Simulation summary

Q: What does GGA-PBEsol give for orthorhombic CoAgSiGe (space group Pmc2$_{1}$, no. 26) (remark: doubtful: the cell and its end members may not have kept one structure)?
A: The E$_{mix}$ (ref. CoAgSi$_{2}$ and CoAgGe$_{2}$, both Pmc21) is -7.396 meV atom⁻¹.